Simulation summary

With transition-state theory on r²SCAN+rVV10 (no better than guessing on published processes), we obtain for the initial uptake of bis(tert-butylimido)bis(dimethylamido)molybdenum after the inhibitor bis(dimethylamino)dimethylsilane (100 Pa; a full layer wherever it stays) on bare TiN(100) versus amorphous Al2O3 with 7.2 OH per nm² (precursor at 10 Pa) (remark: this method missed its lab check on sticking probabilities; first steps on ideal surfaces, not a film's selectivity; one patch of a glass that a learned potential made; the limits are for a further step that takes 1 s or no time; the slab has a lower form; this approach missed its lab check on selectivity; uptake on TiN(100) may be too low) a lower limit of log10(uptake rate on TiN(100) / uptake rate on Al$_{2}$O$_{3}$) at 150 °C of -3.8 and an upper limit of log10 of the uptake rate on TiN(100) over that on Al$_{2}$O$_{3}$ at 150 °C of -1.3.